First-principles data

| Crystal | Space group | Case | Functional | Remark | Result |
|---|---|---|---|---|---|
| ZnBeSe2 | #122 | point defect V_Se | r2SCAN with HSE06 band edges | further charges may be stable | zero-phonon line energy E_ZPL for capture of an electron by the defect with charge +2 1.95 eV; structural relaxation energy after a defect of charge +2 captures an electron 0.79 eV; mean phonon energy of the q → q − 1 electron-capture transition with q = +2 19 meV; lower limit on the Huang–Rhys factor for electron capture by a center of charge +2 41.9; classical nonradiative multiphonon (NMP) barrier for electron capture in charge state +2 0.42 eV; free-to-bound emission peak (radiative electron capture, initial q = +2) 1.16 eV |
| Sr9Cu2Zn4O14 | #12 | point defect Li_Sr, site 4i at 0.19 0 0.07 | r2SCAN with HSE06 band edges | further charges may be stable | zero-phonon line energy E_ZPL for capture of an electron by the defect with charge 0 2.49 eV; structural relaxation energy after a defect of charge 0 captures an electron 0.77 eV; mean phonon energy of the q → q − 1 electron-capture transition with q = 0 56 meV; lower limit on the Huang–Rhys factor for electron capture by a center of charge 0 13.8; classical nonradiative multiphonon (NMP) barrier for electron capture in charge state 0 0.96 eV; free-to-bound emission peak (radiative electron capture, initial q = 0) 1.72 eV |
| BiI3 | #162 | point defect Se_I | r2SCAN+rVV10 with HSE06 band edges | - | zero-phonon line energy E_ZPL for capture of an electron by the defect with charge 0 1.77 eV; structural relaxation energy after a defect of charge 0 captures an electron 0.53 eV; mean phonon energy of the q → q − 1 electron-capture transition with q = 0 15 meV; lower limit on the Huang–Rhys factor for electron capture by a center of charge 0 34.8; classical nonradiative multiphonon (NMP) barrier for electron capture in charge state 0 0.72 eV; free-to-bound emission peak (radiative electron capture, initial q = 0) 1.24 eV |
| 2H-WS2 | P63/mmc | Cr on W's site | r2SCAN+rVV10 with HSE06 band edges | - | zero-phonon line energy E_ZPL for capture of a hole by the defect with charge -1 1.17 eV; Franck–Condon shift for hole capture at charge -1 0.13 eV; mean phonon energy Eph for capture of a hole by the -1 charge state 29 meV; lower bound on the HR factor for hole capture at charge -1 4.4; classical barrier height Eb for nonradiative h⁺ capture at q = -1 2.16 eV; Eem (radiative h⁺ capture, initial charge -1) 1.04 eV |
| MgSnN2 | #33 | point defect V_N, site 4a at 0.09 0.13 0.38 | r2SCAN with HSE06 band edges | - | zero-phonon line energy E_ZPL for capture of an electron by the defect with charge +2 2.08 eV; structural relaxation energy after a defect of charge +2 captures an electron 0.56 eV; mean phonon energy of the q → q − 1 electron-capture transition with q = +2 41 meV; lower limit on the Huang–Rhys factor for electron capture by a center of charge +2 13.8; classical nonradiative multiphonon (NMP) barrier for electron capture in charge state +2 1.02 eV; free-to-bound emission peak (radiative electron capture, initial q = +2) 1.51 eV |
| Pr5Si2O8(SeO3)3F | #2 | point defect H_i | r2SCAN with HSE06 band edges | - | zero-phonon line energy E_ZPL for capture of a hole by the defect with charge 0 3.55 eV; Franck–Condon shift for hole capture at charge 0 2.18 eV; mean phonon energy Eph for capture of a hole by the 0 charge state 42 meV; lower bound on the HR factor for hole capture at charge 0 51.9; classical barrier height Eb for nonradiative h⁺ capture at q = 0 0.22 eV; Eem (radiative h⁺ capture, initial charge 0) 1.37 eV |
| B2AsP | #115 | point defect P_i | r2SCAN with HSE06 band edges | - | zero-phonon line energy E_ZPL for capture of a hole by the defect with charge -1 0.96 eV; Franck–Condon shift for hole capture at charge -1 0.31 eV; mean phonon energy Eph for capture of a hole by the -1 charge state 27 meV; lower bound on the HR factor for hole capture at charge -1 11.3; classical barrier height Eb for nonradiative h⁺ capture at q = -1 0.34 eV; Eem (radiative h⁺ capture, initial charge -1) 0.65 eV |
| Ca2Pt3O8 | #166 | point defect La_Ca | r2SCAN with HSE06 band edges | further charges may be stable | zero-phonon line energy E_ZPL for capture of a hole by the defect with charge 0 1.94 eV; Franck–Condon shift for hole capture at charge 0 0.91 eV; mean phonon energy Eph for capture of a hole by the 0 charge state 44 meV; lower bound on the HR factor for hole capture at charge 0 20.9; classical barrier height Eb for nonradiative h⁺ capture at q = 0 0.29 eV; Eem (radiative h⁺ capture, initial charge 0) 1.03 eV |